crystal	symmetry	case	method	remark	result
NaReF6	Fm-3m	(001) surface, 4.2 Å film	DFT-HSE06	-	maximum local spin moment 1.116 μ_B
F₆GeK₂Mn	R3̄, rhombohedral	(101̄0)-oriented surface, 7.0 Å thick layer	DFT-HSE06	-	maximum local spin moment 4.245 μ_B
wurtzite BeO	P63mc	Pt substituting for Be, 1 in 18	DFT-PBEsol	doubtful: two programs disagree under PBEsol	maximum local spin moment 1.185 μ_B
CrCuTe₈Ti₃	R3m, rhombohedral	-	DFT-HSE06	-	maximum local spin moment 3.383 μ_B; enthalpy of mixing ΔH_mix from the F4̄3m end members Ti₄CuTe₈ and Cr₄CuTe₈ -30.78 meV per atom